Calculations on the reaction O-H* + AlEt3 → O-AlEt2* + C2H6 (AlEt3 = triethylaluminium) at a full inhibitor layer of (dimethylamino)trimethylsilane (bound by SiMe3(NMe2) + H* → SiC3H9* + C2H7N; 2.8 per nm²), less one molecule per cell, on amorphous SiO2 with 4.1 OH per nm² (1.45 nm² cell, gas at 10 Pa) with transition-state theory on ωB97M-V//r2SCAN+rVV10 (remark: not checked against measurements; one patch of a glass that a learned potential made; the slab has a lower form; with estimated vibrations) yield a log10(net TOF / s⁻¹) at 150 °C, without competing reactions of 2.4, a log10(net TOF / s⁻¹) at 250 °C, without competing reactions of 1.5 and a log10(net TOF / s⁻¹) at 350 °C, without competing reactions of 0.9. Calculations on the reaction O-H* + SiH3Me → O-SiH2Me* + H2 (SiH3Me = methylsilane) on a-Al2O3 (7.2 OH/nm²) (1.11 nm² periodic slab, gas held at 10 Pa) with transition-state theory on HSE06-D3(BJ)//r2SCAN+rVV10 (remark: r2SCAN+rVV10 missed its lab check on sticking probabilities; a higher saddle may lie on the way; includes a surface proton's move; one patch of a glass that a learned potential made; other bonds change too; the slab has a lower form) yield a log10(net TOF / s⁻¹) at 150 °C, without competing reactions of -2.5, a log10(net TOF / s⁻¹) at 250 °C, without competing reactions of -2.2, a log10(net TOF / s⁻¹) at 350 °C, without competing reactions of -2.0 and a log10(net TOF / s⁻¹) at 450 °C, without competing reactions of -1.8. Calculations on the reaction [C2H3O2]H* + Hf(NMe2)4 → [C2H3O2]Hf(NMe2)3* + HNMe2 (Hf(NMe2)4 = tetrakis(dimethylamido)hafnium) at a full inhibitor layer of acetic acid (bound by AcOH + OH* → C2H3O2* + H2O; 3.9 per nm²) on a-Ta2O5 (4.7 OH/nm²) (1.27 nm² periodic slab, gas held at 10 Pa) with transition-state theory on rev-vdW-DF2//r2SCAN+rVV10 (remark: not checked against measurements; an upper limit; one patch of a glass that a learned potential made; the slab has a lower form; with estimated vibrations) yield a log10(net TOF / s⁻¹) at 150 °C, without competing reactions of 4.1, a log10(net TOF / s⁻¹) at 250 °C, without competing reactions of 4.1 and a log10(net TOF / s⁻¹) at 350 °C, without competing reactions of 4.0. With transition-state theory on rev-vdW-DF2//r2SCAN+rVV10, we obtain for the reaction [C6H5N]H* + HfCp(NMe2)3 → [C6H5N]Hf(C5H5)(NMe2)2* + HNMe2 (HfCp(NMe2)3 = (cyclopentadienyl)tris(dimethylamido)hafnium) at a full inhibitor layer of aniline (bound by aniline → C6H6N* + ½ H2; 1.9 per nm²) on bare (0001) face of ruthenium (1.57 nm² periodic slab, gas held at 10 Pa) (remark: not checked against measurements; with estimated vibrations) a log10(net TOF / s⁻¹) at 150 °C, without competing reactions of -3.8, a log10(net TOF / s⁻¹) at 250 °C, without competing reactions of -4.4 and a log10(net TOF / s⁻¹) at 350 °C, without competing reactions of -4.8. With transition-state theory on r2SCAN+rVV10, we obtain for the reaction O-H* + MoOCl4 → O-MoOCl3* + HCl on Cu2O(100) surface bearing 5.6 bridging OH groups per nm², representing the native oxide of copper (1.43 nm² periodic slab, gas held at 10 Pa) (remark: this method missed its lab check on sticking probabilities; a spin crossing wasn't calculated; an electron probably moves on adsorption; with estimated vibrations) a log10(net TOF / s⁻¹) at 150 °C, without competing reactions of 4.2, a log10(net TOF / s⁻¹) at 250 °C, without competing reactions of 4.2, a log10(net TOF / s⁻¹) at 350 °C, without competing reactions of 4.1 and a log10(net TOF / s⁻¹) at 450 °C, without competing reactions of 4.1. With transition-state theory on ωB97M-V//r2SCAN+rVV10, we obtain for the reaction PH3 → PH2* + H* (with the H going to the surface's N, opening one of the surface's Si-N bonds) on amorphous Si3N4 with 4.3×10¹⁴ cm⁻² NH2 and 4.3×10¹⁴ cm⁻² NH (1.16 nm² periodic slab, gas held at 10 Pa) (remark: r2SCAN+rVV10 missed its lab check on sticking probabilities; an unconfirmed saddle; its edge-sharing tetrahedra may be unusually reactive; one patch of a glass that a learned potential made; the product can fall back, so it assumes a further step that takes 1 s; the saddle may be that of another motion; the slab has a lower form; with estimated vibrations) a log10(net TOF / s⁻¹) at 150 °C, without competing reactions of -13.9, a log10(net TOF / s⁻¹) at 250 °C, without competing reactions of -13.4, a log10(net TOF / s⁻¹) at 350 °C, without competing reactions of -13.1 and a log10(net TOF / s⁻¹) at 450 °C, without competing reactions of -12.8. With transition-state theory on r2SCAN+rVV10, we obtain for the reaction pyridine → C5H4N* + H* (by C-H scission) on bare Mo(110) (1.12 nm² cell, gas at 10 Pa) (remark: this method missed its lab check on sticking probabilities; assumes that the H is carried off) a log10(net TOF / s⁻¹) at 150 °C, without competing reactions of 4.4, a log10(net TOF / s⁻¹) at 250 °C, without competing reactions of 4.4, a log10(net TOF / s⁻¹) at 350 °C, without competing reactions of 4.4 and a log10(net TOF / s⁻¹) at 450 °C, without competing reactions of 4.3. Calculations on the reaction HfCl4 → HfCl3* + Cl* at a full inhibitor layer of butylphosphonic acid (bound by BuPO3H2 → PC4H10O3* + ½ H2; 5.4 per nm²) on bare (111) face of copper (1.48 nm² periodic slab, gas held at 10 Pa) with transition-state theory on rev-vdW-DF2//r2SCAN+rVV10 (remark: not checked against measurements; from a constrained structure, not a true saddle; the final products' energy is unknown; the inhibitors move aside, over an unknown barrier; the top may be a constrained point on the way into the layer; with estimated vibrations) yield a log10(net TOF / s⁻¹) at 150 °C, without competing reactions of -37.8, a log10(net TOF / s⁻¹) at 250 °C, without competing reactions of -30.5 and a log10(net TOF / s⁻¹) at 350 °C, without competing reactions of -25.5. Calculations on the reaction CoCp(CO)2 → C7H4CoO2* + H* (by C-H scission; CoCp(CO)2 = dicarbonyl(cyclopentadienyl)cobalt) on bare (110) face of tungsten (1.13 nm² periodic slab, gas held at 10 Pa) with transition-state theory on r2SCAN+rVV10 (remark: this method missed its lab check on sticking probabilities; assumes that the H is carried off; the adsorbed molecule has a nearly broken bond; with estimated vibrations) yield a log10(net TOF / s⁻¹) at 150 °C, without competing reactions of 1.2, a log10(net TOF / s⁻¹) at 250 °C, without competing reactions of 3.5, a log10(net TOF / s⁻¹) at 350 °C, without competing reactions of 4.2 and a log10(net TOF / s⁻¹) at 450 °C, without competing reactions of 4.2. Calculations on the reaction HfCp(NMe2)3 → Hf(C5H5)(NMe2)2* + NMe2* (HfCp(NMe2)3 = (cyclopentadienyl)tris(dimethylamido)hafnium) on amorphous MoO3, OH coverage 4.1 nm⁻² (native MoOx model) (1.46 nm² periodic slab, gas held at 10 Pa) with transition-state theory on r2SCAN+rVV10 (remark: this method missed its lab check on sticking probabilities; a lower path may exist; an electron probably moves on adsorption; one patch of a glass that a learned potential made; the path was followed in a higher electronic state; the product can fall back, so it assumes a further step that takes 1 s; with estimated vibrations) yield a log10(net TOF / s⁻¹) at 150 °C, without competing reactions of 2.3, a log10(net TOF / s⁻¹) at 250 °C, without competing reactions of -0.2, a log10(net TOF / s⁻¹) at 350 °C, without competing reactions of -2.9 and a log10(net TOF / s⁻¹) at 450 °C, without competing reactions of -4.8. Calculations on the reaction O-H* + Hf(NMe2)4 → O-Hf(NMe2)3* + HNMe2 (Hf(NMe2)4 = tetrakis(dimethylamido)hafnium) at a full inhibitor layer of ethanethiol (bound by EtSH + OH* → C2H5S* + H2O; 3.3 per nm²) on amorphous HfO2 with 6.7 OH per nm² (1.19 nm² cell, gas at 10 Pa) with transition-state theory on rev-vdW-DF2//r2SCAN+rVV10 (remark: not checked against measurements; from a constrained structure, not a true saddle; one patch of a glass that a learned potential made; with estimated vibrations) yield a log10(net TOF / s⁻¹) at 150 °C, without competing reactions of -12.5, a log10(net TOF / s⁻¹) at 250 °C, without competing reactions of -11.1 and a log10(net TOF / s⁻¹) at 350 °C, without competing reactions of -10.2. With transition-state theory on rev-vdW-DF2//r2SCAN+rVV10, we obtain for the reaction Si-H* + MoCp2H2 → Si-MoH(C5H5)2* + H2 (MoCp2H2 = bis(cyclopentadienyl)dihydridomolybdenum) on silicon (100) surface, 2×1 dimer reconstruction, with one hydrogen atom on each dimer atom (1.18 nm² periodic slab, gas held at 10 Pa) (remark: this method missed its lab check on sticking probabilities; with estimated vibrations) a log10(net TOF / s⁻¹) at 150 °C, without competing reactions of -14.3, a log10(net TOF / s⁻¹) at 250 °C, without competing reactions of -11.7, a log10(net TOF / s⁻¹) at 350 °C, without competing reactions of -9.9 and a log10(net TOF / s⁻¹) at 450 °C, without competing reactions of -8.6.